Simulation summary

Q: What does ωB97M-V//ωB97X-D3(BJ) give for gaseous BCpMe2 (name: (cyclopentadienyl)dimethylborane) (remark: not checked against measurements)?
A: The vertical ionization energy is 8.33 eV, the adiabatic ionization energy is 7.98 eV, the adiabatic electron affinity is 0.04 eV and the anion vertical detachment energy is 0.70 eV.

Task: estimate the r2SCAN meta-GGA result for Nb diffusing by the vacancy mechanism in iridium monosilicide (IrSi) (Pnma, No. 62) (replacing iridium, paired with an iridium vacancy, b the shortest and c the longest axis).
Answer: Bader charge of Nb (in the lowest state) 1.33 e, magnetic moment of Nb (in the lowest state) 0 μB, relaxation volume (in the lowest state) 0.2 Å³, shortest Nb-Si distance (in the lowest state) 2.53 Å and shortest Nb-Ir distance (in the lowest state) 2.67 Å

Task: estimate the r²SCAN on HSE06 geometries result for substitutional Au (AuC) in diamond (carbon) (charge 0, spin 3/2, about Td symmetry, nucleus: C with 4 C at 1.54 to 1.56 Å, 2.96 Å from the atom with the most spin, mean of 12 alike) (remark: in a test radical the isotropic part was over 25% off the all-electron value).
Answer: isotropic ¹³C hyperfine coupling a 4.82 MHz and axial ¹³C hyperfine coupling b (A∥ = a + 2b) -0.41 MHz

Q: What does PBEsol on HSE06 geometries give for the F–B complex (F(i)–B(Si)) in 4H-silicon carbide (P6_3mc, No. 186) (4H polytype, charge -1, spin 1/2, on the quasi-cubic site of Si, about C1 symmetry, nucleus: Si with 4 C at 1.83 to 1.89 Å, 4.29 Å from the atom with the most spin) (remark: this charge is never the stable one)?
A: The net spin on the atom (in its Voronoi cell) is 0.016 electrons.

Q: What does RPBE//r²SCAN+rVV10 give for the etch step *InBr + Br2(g) → *InBr-Br + Br (on 1 P), where Br is shared with In (Br2 splitting its Br-Br bond; once the site has reacted with 1 Br2) on bare InP(110) (1.47 nm² cell) (remark: not checked against measurements)?
A: The adsorption energy before reaction (negative if bound) is -0.21 eV and the reaction energy (from the separated reactants to the product) is -1.00 eV.

Q: What does ωB97M-V/SMD//B3LYP-D4 give for Ge–Ge bond scission by NH2O⁻ in water for the germanium model cluster Ge(GeH3)2(OH)–GeH3 (3 extra explicit H2O, [etchant] = 1 M, associative alternative to the lowest pathway found) (remark: this method missed its lab check; ωB97M-V's barriers for Ge and SiGe are far above those from measured etch rates)?
A: The Gibbs energy barrier at 25 °C (largest rise from the reactants or any minimum reached first) is 83.3 kJ/mol.

Task: estimate the rev-vdW-DF2 result for NH2NH(ads) on Ir(211) at a preadsorbed hfac coverage of 1.6 nm⁻² (1.82 nm² cell, hfac: hexafluoroacetylacetonate).
Answer: shortest bond from adsorbate N to surface Ir 1.95 Å, N-H bond length within the adsorbate 1.03 Å and N-N bond length within the adsorbate 1.44 Å

Q: What does r²SCAN-D4//rev-vdW-DF2 give for solid Fe(C14H16) (C14H16 has SMILES CC(CCc1ccc[cH-]1)c1ccc[cH-]1) (molecular solid crystallizing in P21/c, primitive cell containing 4 formula units) (remark: the same calculation in rev-vdW-DF2 missed its lab check on differences between like compounds)?
A: The static sublimation energy (no vibrations) is 91.7 kJ/mol, the sublimation enthalpy at 298 K is 85.9 kJ/mol and the D4 dispersion part of the static sublimation energy is 57.9 kJ/mol.

Task: estimate the RPBE result for Ag hopping along the Cu/TiN coincidence interface (Cu(111) ∥ TiN(111), N-terminated) (4:3 lattice match, 30° rotation, strains of -2.4% and -2.4% in TiN) (remark: the same calculation in r2SCAN missed its lab check; an idealized interface).
Answer: activation energy including any defect formation (along [-101]) 0.64 eV, activation energy including any defect formation (along [1-21]) 0.64 eV, activation energy in the easiest direction minus the bulk's -0.92 eV and activation energy in the easiest direction minus the bulk's, plus the segregation energy -0.99 eV

Task: estimate the r²SCAN+rVV10 result for the band of the Si-O stretch of OH bonded to Si (mixed with the motion of the slab's own bonds; bend of OH bonded to Si; the lower in wavenumber of 2 such; one mode per cell) at the reacting site after the step O-HfI3* + H2S → O-HfI2(SH)* + HI (earlier: HfI4 binds at O-H and loses I as HI) on α-cristobalite SiO2(101) surface with 4.9 single silanol groups per nm² (computational cell 1.6 nm² in area) (remark: such values missed their lab check in r2SCAN+rVV10; the product may have lower forms).
Answer: harmonic wavenumber 947 cm-1 and harmonic wavenumber with D in place of H 956 cm-1

Q: What does r²SCAN+rVV10//rev-vdW-DF2 give for the reaction C2H6* → 2 CH3* on Al-terminated NiAl(100) (remark: not checked against measurements)?
A: The reaction energy (each species adsorbed separately) is -1.16 eV.

Q: What does r²SCAN on r²SCAN+rVV10 geometries give for Nb-substituted 2H-MoTe2 (P63/mmc, 2% of Mo replaced, N_Nb = 2.6×10²⁰ cm⁻³) (layered bulk, neutral dopants in a periodic supercell, undoped r2SCAN+rVV10 lattice parameters, without SOC) (remark: the same calculation in HSE06 missed its lab check)?
A: The computed change in the band gap on doping (between the host-like band edges) is -0.015 eV.

Task: estimate the optB88-vdW//rev-vdW-DF2 result for atomic O adsorbed on Ru(0001) precovered with 3.1 Me-amd per nm² (1.59 nm² cell, Me-amd: N,N'-dimethylacetamidinate) (remark: the same calculation in rev-vdW-DF2 missed its lab check on clean surfaces).
Answer: formation energy (against H2O(g) and H2(g)) -0.66 eV

Q: What does PBE0-D3(BJ)/SMD//B3LYP-D4 give for the aqueous reaction HF + C2H8O2Si2 (SMILES O[Si]1(O)C[SiH2]C1) → SiF(OH)2(CH2SiH2CH3) (1 mol dm⁻³ in pure water, undissociated forms, no explicit solvent) (remark: checked against only a few measurements; the continuum hydrates HF too weakly)?
A: The Gibbs energy of reaction at 25 °C is -182.4 kJ/mol.

Task: estimate the DD-PBE0 on HSE06 geometries result for the vacancy–La complex (VO–LaHf) in hafnium silicate (HfSiO4) (I4_1/amd, No. 141) (charge +2, spin 1/2, about C1 symmetry, nucleus: Si with 4 O at 1.60 to 1.65 Å, 1.65 Å from the atom with the most spin) (remark: the defect's images may have set the spin's place).
Answer: net spin on the atom (in its Voronoi cell) -0.009 electrons

Task: estimate the r²SCAN with semicore states result for a Ga atom (bonded to 5 O at 1.88 to 2.17 Å) in amorphous In-Ga-O with In:Ga = 1:2 (no defects, quench #5) (remark: such values missed their lab check; a learned potential made the glass).
Answer: quadrupole coupling C_Q of ⁷¹Ga 27.0 MHz